| Formula | System | Theory | Remark | Onset of the O K-edge absorption (where the cross-section reaches 0.25 Mb) [eV] | Centroid of the O K-edge absorption (over 528 to 548 eV) [eV] | Peak energy of the O K-edge absorption (1st of 3 peaks) [eV] | Peak energy of the O K-edge absorption (2nd of 3 peaks) [eV] | Peak energy of the O K-edge absorption (3rd of 3 peaks) [eV] |
|---|---|---|---|---|---|---|---|---|
| amorphous InGaZnO4 of low density (5.24 g/cm³) | O atom (neighbours Ga at 1.87 Å (which has 4 O), In at 2.02 Å (4 O), Zn at 2.17 Å (4 O); 1.84 Å from the defect) at an O vacancy (charge +2; the missing O was bonded to 1 In, 2 Ga and 1 Zn; nearest metals Ga at 1.9 Å, Ga at 2.0 Å, Zn at 2.1 Å, In at 2.5 Å and Zn at 3.7 Å), 1 eV broadening, energy scale calibrated to ZnO's measured peak | LAK with a full core hole on r2SCAN geometries | such values missed their lab check; a learned potential made the glass; includes a lasting rearrangement of the glass | 530.52 | 538.37 | 532.7 | 536.2 | 537.6 |